Calculated properties

[DFT-r2SCAN] Σ21 (4-21)[11-2] symmetric tilt grain boundary in fluorite NiSi2: minimum Ni-Ni distance = 2.41 Å, minimum Ni-Si distance = 2.21 Å, minimum Si-Si distance = 2.44 Å
[DFT-r2SCAN] Ni substituting for Si at the (101) twin boundary in MnP-type NiSi, 1.98 solute atoms per nm² (remark: a lower structure may exist): minimum Ni-Ni distance = 2.28 Å, minimum Ni-Si distance = 2.29 Å, Bader charge of the Ni solute = -0.21 e, segregation-induced normal expansion of the grain boundary, relative to the undecorated boundary = 0.02 Å